First-principles data

With r2SCAN, we obtain for a neutral O vacancy (next to 2 Sn) in Ba4SrSn3O12 (space group Im-3m) (40-atom cell, from the pure elements) (remark: doubtful: it includes the strain energy of another functional's geometry) a defect formation energy of -0.84 eV.

With PET-OMat-S (machine-learned potential), we obtain for CaYNi2As2 (space group P-3m1) a second-order elastic constant C$_{44}$ of 38.27 GPa and a Voigt-Reuss-Hill Poisson ratio ν$_{VRH}$ of 0.291.

Calculations on Ba$_4$Mg$_4$AsP$_3$O$_2$ (space group Amm2, no. 38) with r2SCAN (remark: doubtful) yield a hole eff. mass (directional harmonic avg.) of 0.574 m0.

Calculations on a 2D slab of UB$_2$O$_6$ (space group C2/c, no. 15) (1 layer thick) with HSE06+D3(BJ) yield an IP of 9.27 eV.

Calculations on Rh substituting for Pt (Rh$_{Pt}$) (next to 12 Pt) in Pt$_7$Cu (space group Fm$\bar{3}$m, no. 225) (1 of 28 replaced) with r2SCAN+rVV10 yield a substitution energy of -0.08 eV.

With SOGGA, we obtain for the CuSbS$_2$(110) surface (space group C2/c, no. 15) (film 4.9 angstroms in thickness) an electron affinity χ of 4.25 eV. When CuSbS2 (Pnma) is measured, the electron affinity is 3.43 eV (XPS).

Calculations on the (110) surface of CaNbO4 (space group P-1) (7.5 Å film) with TASK yield a theoretical band gap E$_g$ of 3.79 eV.

Calculations on CdHg$_6$SeTe$_6$ (space group Imm2, no. 44) with CAM-B3LYP yield an average volume per atom of 34.6 Å^3/atom.

Calculations on Ba$_4$Mg$_4$PbGe$_3$ (space group I4mm, no. 107) with r2SCAN yield an electronic density of states near the Fermi level (within about 0.4 eV) of 0.126 states/eV per atom, a Hill shear modulus of 23.70 GPa, a Hill Young's modulus E$_H$ of 57.63 GPa, an excess enthalpy over a mechanical mixture of P4/nmm BaMgPb and P4/nmm BaMgGe of 14.18 meV per atom, a Voigt-Reuss-Hill Poisson ratio ν$_{VRH}$ of 0.216 and a polycrystalline longitudinal sound velocity of 3.648 km/s.

With PBEsol, we obtain for TaWNi12Ga2 (space group I4/mmm) an average volume per atom of 11.3 Å^3/atom.

With PBEsol, we obtain for Zr$_2$NbSi$_2$ (space group P4/mbm, no. 127) a Debye temperature from elastic constants of 532.6 K.

Calculations on the Zr$_2$CrN$_3$(010) surface (space group Immm, no. 71) (film 4.5 angstroms in thickness) with r2SCAN yield an electronic density of states near the Fermi level (within about 0.2 eV) of 0.208 states/eV per atom, a spin polarisation in the vicinity of the Fermi level of -52.48 % and a max. atomic spin moment m$_s$ of 3.055 Bohr magnetons.